First-principles data

gaseous MnCp(CO)(N2)⁻ (doublet, anion of: carbonyl(cyclopentadienyl)(dinitrogen)manganese) was studied in PBE0-D3(BJ)//ωB97X-D3(BJ) (remark: the quartet is spin-contaminated, so the true gap may differ much), where its relative electronic energy of the quartet state (doublet = 0) equals 0.38 eV.

Within r2SCAN on r2SCAN+rVV10 geometries, a surface Zr atom (bonded to 6 O, and to Cl of the adsorbate; 1.5 Å below the adsorbate-free surface's top heavy atom; one of 2 alike) beside reacted PCl3 (split into ClP (on O) and 2 × Cl (on Zr)) on monoclinic ZrO2(-111) hydroxylated to 4.5 bridged OH groups/nm² (adsorbed at an areal density of 0.75/nm²) (remark: other products may be lower) is found to have a Zr Bader charge (ground state) of 2.64 e, a net Bader charge of the core-ionized zirconium atom, core-hole charge included of 2.67 e and a difference between the highest and lowest initial-state Zr 3d5/2 shifts of like atoms of 0.07 eV.